When interstitial H in amorphous In-Sn oxide (In:Sn = 9:1) (153-atom sample no. 2, Fermi level at the conduction band minimum, against ½H2) is calculated with DD-PBE0 (remark: a learned potential made the glass; the activation energy is too high, to judge by measurements on In-Ga-Zn oxides), the E_form,min + E_mig (long-range), charge +1 is -0.28 eV.

We ran HISS on interstitial H in amorphous SnO2 (156-atom sample no. 6, Fermi level at the conduction band minimum, against ½H2) (remark: a learned potential made the glass; the activation energy is too high, to judge by measurements on In-Ga-Zn oxides) and found that its E_form,min + E_mig (long-range), charge +1 is -0.16 eV.

When a-In-Ga-Zn-O (In:Ga:Zn = 4:1:1) containing an H_i defect (mean over samples, Fermi level at the conduction band minimum, against ½H2) is calculated with HISS (remark: a learned potential made the glass; the activation energy is too high, to judge by measurements), the E_form,min + E_mig (long-range), charge +1 is 0.32 eV.

We ran r2SCAN meta-GGA on a-In-Ga-Zn-O (In:Ga:Zn = 3:1:1) containing an H_i defect (mean over samples, Fermi level at the conduction band minimum, against ½H2) (remark: a learned potential made the glass; the activation energy is too high, to judge by measurements) and found that its E_form,min + E_mig (long-range), charge +1 is -0.18 eV.

When H_i defect in amorphous In-Mg oxide, cation ratio In:Mg = 5:1 (mean over samples, Fermi level at the conduction band minimum, against ½H2) is calculated with HSE06 hybrid DFT (remark: a learned potential made the glass; the activation energy is too high, to judge by measurements on In-Ga-Zn oxides), the E_form,min + E_mig (long-range), charge +1 is -0.15 eV.

When a-In-Sn-Zn-O (In:Sn:Zn = 1:1:1) containing an H_i defect (mean over samples, Fermi level at the conduction band minimum, against ½H2) is calculated with HSE06 (relaxed in HSE06) (remark: a learned potential made the glass; the activation energy is too high, to judge by measurements on In-Ga-Zn oxides), the E_form,min + E_mig (long-range), charge +1 is -0.04 eV.